Calculated properties

## YNiSb [No. 194]
r2SCAN results
mean interband ε2 from 800 to 2500 nm: 22

## V3W2Ru [No. 123]
r2SCAN results
mean interband ε2 from 800 to 2500 nm: 42

## Hf2MoGa [No. 123]
r2SCAN results
mean interband ε2 from 800 to 2500 nm: 27

## Y2IrP [No. 38]
r2SCAN results
mean interband ε2 from 800 to 2500 nm: 25

## ScRhIrSi2 [No. 119]
r2SCAN results
mean interband ε2 from 800 to 2500 nm: 26

## Mo3Al2Si4 [No. 5]
r2SCAN results
mean interband ε2 from 800 to 2500 nm: 11

## Ca2PtGe3 [No. 8]
r2SCAN results
mean interband ε2 from 800 to 2500 nm: 28

## Ti3CP [No. 63]
r2SCAN results
mean interband ε2 from 800 to 2500 nm: 33

## NiCu3 [Cmmm]
r2SCAN results
mean interband ε2 from 800 to 2500 nm: 31

## MgAgAu [No. 44]
r2SCAN results
mean interband ε2 from 800 to 2500 nm: 24

## Nb3Ru3Ge2Si [No. 157]
r2SCAN results
mean interband ε2 from 800 to 2500 nm: 41

## PaCoAl [No. 189]
r2SCAN results
mean interband ε2 from 800 to 2500 nm: 38

## TmRuSi [No. 62]
r2SCAN results
mean interband ε2 from 800 to 2500 nm: 27

## ScTiCo [No. 189]
r2SCAN results
mean interband ε2 from 800 to 2500 nm: 26

## Ti2MoC2 [No. 12]
r2SCAN results
mean interband ε2 from 800 to 2500 nm: 36

## LiPb2PdO6 [P21/c]
r2SCAN results
mean interband ε2 from 800 to 2500 nm: 4.5

## Mg2Rh2Ge3 [C2/m]
r2SCAN results
mean interband ε2 from 800 to 2500 nm: 26

## Ti3InN [No. 12]
r2SCAN results
mean interband ε2 from 800 to 2500 nm: 35

## TiNi2Cu2 [No. 71]
r2SCAN results
mean interband ε2 from 800 to 2500 nm: 33

## Zr4GeP2 [No. 63]
r2SCAN results
mean interband ε2 from 800 to 2500 nm: 40

## Ba2RhCu [No. 38]
r2SCAN results
mean interband ε2 from 800 to 2500 nm: 25

## Ti3MoIn2 [No. 65]
r2SCAN results
mean interband ε2 from 800 to 2500 nm: 32

## Y2CoInC [No. 123]
r2SCAN results
mean interband ε2 from 800 to 2500 nm: 33

## Zr2TiAuN [P4/mmm]
r2SCAN results
mean interband ε2 from 800 to 2500 nm: 27

## Ti3Rh3Ge2Si [P-62m]
r2SCAN results
mean interband ε2 from 800 to 2500 nm: 30

## MgPt9Al2 [No. 123]
r2SCAN results
mean interband ε2 from 800 to 2500 nm: 30

## LaNiIn [No. 12]
r2SCAN results
mean interband ε2 from 800 to 2500 nm: 31

## YIrAs [P-62m]
r2SCAN results
mean interband ε2 from 800 to 2500 nm: 26

## Y2Co2B2C [No. 12]
r2SCAN results
mean interband ε2 from 800 to 2500 nm: 30

## LaCuAs2 [No. 42]
r2SCAN results
mean interband ε2 from 800 to 2500 nm: 9.9

## Ta5VFe4 [No. 123]
r2SCAN results
mean interband ε2 from 800 to 2500 nm: 44

## YSb4Te7 [No. 164]
r2SCAN+rVV10 results
mean interband ε2 from 800 to 2500 nm: 13